Simulation summary

r2SCAN gives NaTcAs (P4/nmm) a density of 5.66 g cm⁻³, an E_compound − E_competing phases of 25 meV atom⁻¹, a cohesive energy (E_coh) of 3.77 eV per atom and a D(E_F) of 0.36 per eV per atom.
r2SCAN+rVV10 predicts that H2TeO4 (P21/c) has a G of 41 GPa and a tensile modulus of 98 GPa.
HSE06 gives CsSO3F (R3m, rhombohedral) a computed smallest direct band-gap energy E_g,dir of 6.85 eV, a density of 2.94 g cm⁻³ and an E_compound − E_competing phases of 18 meV atom⁻¹.
r2SCAN predicts that AcCoO3 (Pm-3m) has an E_form of -2.54 eV per atom.